Computed values

lead fluoride (PbF<sub>2</sub>) in P4<sub>1</sub>2<sub>1</sub>2, (001) surface plane, 12.1 Å thin film / r²SCAN / electron affinity (EA): 2.04 eV
PAsO<sub>4</sub> in Pnma, atomically thin sheet, number of layers: 3 / LDA / calculated min. direct gap: 4.073 eV
cobalt platinum nickel silicide (CoPtNi<sub>2</sub>Si<sub>4</sub>) in Pm / GGA-PBEsol / atomic volume: 12.5 Å^3/atom
MgCdO2 in P4/mmm / MACE-MPA-0 (machine-learned potential) / bulk modulus B<sub>0</sub>: 137 GPa
Ge7C in P3m1, Si substituting for Ge (site 5 of 7), 1 in 28 / GGA-PBEsol / density of electronic states g(E) within roughly 0.4 eV on either side of the Fermi level: 0.140 states/eV per atom
lithium silver chloride (Li<sub>4</sub>AgCl<sub>5</sub>) in I4/mmm, (100) surface plane, 5.6 Å thin film / GGA-PBE / average nearest-neighbor distance: 2.532 Å / slab thickness between the outermost nuclei: 3.924 Å / minimum nearest-neighbour distance: 2.432 Å
hafnium niobium molybdenum nitride (HfNb<sub>2</sub>Mo<sub>3</sub>N<sub>6</sub>) in P-6m2 / r²SCAN / density of electronic states g(E) within roughly 0.4 eV on either side of the Fermi level: 0.445 states/eV per atom
MoGeSi in I4mm, (110) surface, 11.6 Å film / r²SCAN / density of electronic states g(E) within roughly 0.2 eV on either side of the Fermi level: 0.493 states/eV per atom
alpha-Co, (0001) surface plane, 6.0 Å thin film / LDA (remark: doubtful: it includes the strain energy of another functional's geometry) / surface energy per unit area: 3.15 J/m²; vs observed: Co (β (HCP), P63/mmc): mean surface energy 2.1 J/m²
CoFe in R-3m, (10-10) surface, 5.0 Å film / GGA-PBEsol / surface energy per unit area: 2.85 J/m²
lead zirconium sulfide (PbZrS<sub>3</sub>) in Pnma, (010) surface plane, 7.4 Å thin film / LDA / electron affinity (EA): 4.61 eV
hafnium zirconium oxide (HfZrO<sub>4</sub>) in I4<sub>1</sub>/a, (110) surface plane, 3.6 Å thin film / GGA-PBE / calculated min. direct gap: 3.817 eV